Computed values

When Al2NiRu (space group Pmmm, #47) (P4/mmm order with 33% unlike pairs) is calculated with vdW-DF-cx, the DOS near E_F (about ±0.4 eV) is 0.373 states/eV per atom and the energy relative to the ordered Cmmm structure is 22.29 meV per atom.
We ran DFT-PBEsol on VCoSi (space group Pnma) (-1.5% biaxial strain in the (001) plane) (remark: doubtful: the average over energy may be far from the value at the Fermi level itself, and can even change the other way) and found that its DOS near E_F (about ±0.4 eV) is 0.732 states/eV per atom.